{"formula": "3C-silicon carbide", "sg": "F-43m", "case": "W_Si, 3C polytype, charge +1, spin 1/2, about D2d symmetry, nucleus: C with 4 Si at 1.88 to 1.89 Å, 3.63 Å from the atom with the most spin, mean of 4 alike", "xc": "hybrid DFT (HSE06)", "principal ¹³C hyperfine value (smallest in size) [MHz]": -0.27, "principal ¹³C hyperfine value (middle in size) [MHz]": -0.96, "principal ¹³C hyperfine value (largest in size) [MHz]": -1.13, "core-polarization part of the isotropic ¹³C hyperfine coupling [MHz]": 0.08}
{"formula": "cubic carbon", "sg": "Fd-3m", "case": "(O_C + Ge_C) complex, charge +1, spin 1/2, about Cs symmetry, nucleus: C with 3 C at 1.48 to 1.50 Å, with the most spin", "xc": "hybrid DFT (HSE06)", "principal ¹³C hyperfine value (smallest in size) [MHz]": 60.9, "principal ¹³C hyperfine value (middle in size) [MHz]": 61.5, "principal ¹³C hyperfine value (largest in size) [MHz]": 293, "core-polarization part of the isotropic ¹³C hyperfine coupling [MHz]": -92.5}